First-principles data

Within r²SCAN+rVV10, one H2O molecule in organosilicate glass (SiCOH) with CH3/Si = 2/3 (Si27C18O45H54 model) (saddle point at one cell's diffusion bottleneck, centred 2.37 Å from the closest atom of the pristine glass, with a shortest contact of 2.08 Å (H–H)) (remark: the glass is a bond-switching model; a lower path may be missing) is found to have a harmonic wavenumber ν̃ of the 7th highest guest mode in a rigid glass matrix of 90 1/cm.
One H2O molecule in amorphous silicon oxycarbide with 9% C and no H (modelled as Si42C10O64) (at one cell's bottleneck, in a ring of 14 Si, 2 C and 12 O atoms, centred 2.95 Å from the nearest atom of the undisturbed glass, closest contact H to O 2.17 Å, at the transition state) was studied in r²SCAN+rVV10 (remark: the glass is a bond-switching model; for the intact gas, which may also react with the glass), where its harmonic wavenumber ν̃ of the 7th highest guest mode in a rigid glass matrix equals 120 1/cm and its harmonic wavenumber ν̃ of the 8th highest guest mode in a rigid glass matrix equals 90 1/cm.
One NO molecule in Si4O5N2 in the amorphous state (at one cell's bottleneck, in a ring of 8 Si, 3 N and 5 O atoms, centred 1.97 Å from the nearest atom of the undisturbed glass, closest contact O to O 2.41 Å, at the transition state) was studied in r²SCAN+rVV10 (remark: a learned potential made the glass; the search can miss sites where the gas takes an electron or reacts), where its rigid-host harmonic ω_max of the guest equals 1980 1/cm, its rigid-host harmonic frequency ω of guest mode 2 (in descending order of frequency) equals 300 1/cm, its 3rd highest guest harmonic frequency in the frozen-host approximation equals 230 1/cm, its harmonic wavenumber ν̃ of the 4th highest guest mode in a rigid glass matrix equals 180 1/cm and its harmonic wavenumber ν̃ of the 5th highest guest mode in a rigid glass matrix equals 110 1/cm.
One NO molecule in Si32C16O48H32 supercell representing OSG (SiCOH) with one CH2 bridge per three oxygen bridges (guest stationary in the most stable position of one cell, its centre 3.08 Å from the nearest atom of the empty glass, nearest guest–host pair N–O at 2.88 Å) was studied in r²SCAN+rVV10 (remark: the glass is a bond-switching model; the search can miss sites where the gas takes an electron or reacts), where its rigid-host harmonic ω_max of the guest equals 1970 1/cm, its rigid-host harmonic frequency ω of guest mode 2 (in descending order of frequency) equals 110 1/cm, its 3rd highest guest harmonic frequency in the frozen-host approximation equals 60 1/cm, its harmonic wavenumber ν̃ of the 4th highest guest mode in a rigid glass matrix equals 50 1/cm and its harmonic wavenumber ν̃ of the 5th highest guest mode in a rigid glass matrix equals 30 1/cm.
One triplet O2 molecule in low-density a-SiO2 (at one cell's bottleneck, in a ring of 9 Si and 9 O atoms, centred 2.63 Å from the nearest atom of the undisturbed glass, closest contact O to O 2.74 Å, at the transition state) was studied in r²SCAN+rVV10 (remark: the glass is a bond-switching model; the search can miss sites where the gas takes an electron or reacts), where its rigid-host harmonic ω_max of the guest equals 1640 1/cm, its rigid-host harmonic frequency ω of guest mode 2 (in descending order of frequency) equals 180 1/cm, its 3rd highest guest harmonic frequency in the frozen-host approximation equals 140 1/cm and its harmonic wavenumber ν̃ of the 4th highest guest mode in a rigid glass matrix equals 50 1/cm.
Within r²SCAN+rVV10, one triplet O2 molecule in a-C:H (36 at.% H, C96H54) (TS for passage through one cell's bottleneck, a ring of 21 C, centre 1.44 Å from the closest atom of the undisturbed matrix, closest approach of guest O to host H 1.94 Å) (remark: the glass is a bond-switching model; the search can miss sites where the gas takes an electron or reacts) is found to have a rigid-host harmonic ω_max of the guest of 1480 1/cm, a rigid-host harmonic frequency ω of guest mode 2 (in descending order of frequency) of 300 1/cm, a 3rd highest guest harmonic frequency in the frozen-host approximation of 200 1/cm, a harmonic wavenumber ν̃ of the 4th highest guest mode in a rigid glass matrix of 150 1/cm and a harmonic wavenumber ν̃ of the 5th highest guest mode in a rigid glass matrix of 120 1/cm.
One HF molecule in BPSG with an atomic ratio B:P:Si = 3:2:14 (modeled as Si28B6P4O75) (guest stationary in the most stable position of one cell, its centre 2.58 Å from the nearest atom of the empty glass, nearest guest–host pair H–O at 1.56 Å) was studied in r²SCAN+rVV10 (remark: the glass is a bond-switching model; for the intact gas, which may also react with the glass), where its rigid-host harmonic ω_max of the guest equals 3110 1/cm, its rigid-host harmonic frequency ω of guest mode 2 (in descending order of frequency) equals 860 1/cm, its 3rd highest guest harmonic frequency in the frozen-host approximation equals 830 1/cm, its harmonic wavenumber ν̃ of the 4th highest guest mode in a rigid glass matrix equals 230 1/cm, its harmonic wavenumber ν̃ of the 5th highest guest mode in a rigid glass matrix equals 90 1/cm and its harmonic wavenumber ν̃ of the 6th highest guest mode in a rigid glass matrix equals 80 1/cm.
Within r²SCAN+rVV10, one He atom in organosilicate glass (SiCOH) with one methyl group to each Si (modelled as Si22C22O33H66) (at one cell's lowest site, centred 2.59 Å from the nearest atom of the undisturbed glass, closest contact He to H 2.62 Å, at rest) (remark: the glass is a bond-switching model) is found to have a rigid-host harmonic ω_max of the guest of 110 1/cm and a rigid-host harmonic frequency ω of guest mode 2 (in descending order of frequency) of 70 1/cm.
One Xe atom in phosphosilicate glass with one P to eight Si (modelled as Si32P4O74) (at one cell's bottleneck, centred 2.83 Å from the nearest atom of the undisturbed glass, closest contact Xe to O 3.06 Å, at the transition state) was studied in r²SCAN+rVV10 (remark: the glass is a bond-switching model; bonds of the glass change; the gas only turns or shifts at the saddle; counted from a lower form of the glass), where its rigid-host harmonic ω_max of the guest equals 120 1/cm and its rigid-host harmonic frequency ω of guest mode 2 (in descending order of frequency) equals 100 1/cm.